formula & space group & case & method & remark & result \\
\hline
WCu3 & Pm-3m & fixed WRu3 cell & SCAN & - & density of states within about 0.2 eV of the Fermi level 1.031 states/eV per atom; mean Fermi velocity 2.442 10⁵ m/s; spin polarisation near the Fermi level -58.23 %; largest spin moment on one atom 1.042 μB \\
SrAg4 & I4/mmm & - & r²SCAN+rVV10 & - & density of states within about 0.2 eV of the Fermi level 0.313 states/eV per atom \\
Ca3AuN & Pm-3m & - & WC & - & density of states within about 0.2 eV of the Fermi level 0.522 states/eV per atom \\
RhCu2In & P4/mmm & - & r2SCAN meta-GGA & - & density of states within about 0.2 eV of the Fermi level 0.234 states/eV per atom; mean Fermi velocity 6.905 10⁵ m/s; Drude plasma energy (mean over directions) 4.806 eV; Drude plasma energy (in the basal plane) 5.242 eV; Drude plasma energy (along c) 3.786 eV; resistivity times mean free path, ρλ (mean over directions) 16.53 10⁻¹⁶ Ω m² \\
TiSe2 & P42/mnm & - & DFT-LDA & - & density of states within about 0.2 eV of the Fermi level 0.209 states/eV per atom \\
NiAs-type TiAs & P63/mmc & at 8 GPa & vdW-DF3-opt1 & - & density of states within about 0.2 eV of the Fermi level 0.768 states/eV per atom; mean Fermi velocity 3.130 10⁵ m/s \\
AgSn2 & P63/mmc & - & r2SCAN meta-GGA & - & density of states within about 0.2 eV of the Fermi level 0.385 states/eV per atom; Drude plasma energy (mean over directions) 8.232 eV; Drude plasma energy (in the basal plane) 8.188 eV; Drude plasma energy (along c) 8.321 eV; resistivity times mean free path, ρλ (mean over directions) 9.323 10⁻¹⁶ Ω m²; resistivity times mean free path, ρλ (in the basal plane) 9.476 10⁻¹⁶ Ω m² \\
Y3CuZn2 & P-3m1 & - & r²SCAN+SOC & - & density of states within about 0.2 eV of the Fermi level 0.793 states/eV per atom \\
HfVTi2N4 & I4/mmm & - & HSE06 hybrid DFT & not the ground state; doubtful & density of states within about 0.2 eV of the Fermi level 0.415 states/eV per atom \\
SnTi2Se6 & C2/m & - & revTPSS & doubtful & density of states within about 0.2 eV of the Fermi level 0.160 states/eV per atom \\
ZrCu2Ni2Ga & Imm2 & biaxial ε∥ = +0.5%, (001) plane & HSE12 & - & density of states within about 0.2 eV of the Fermi level 0.448 states/eV per atom; energy relative to the unstrained cell 0.496 meV/atom; mean in-plane stress, positive in tension 1.024 GPa \\
LaPdMnGe2 & I-4m2 & at 20 GPa & BEEF-vdW & - & density of states within about 0.2 eV of the Fermi level 0.546 states/eV per atom; spin polarisation near the Fermi level -1.62 %; largest spin moment on one atom 3.187 μB \\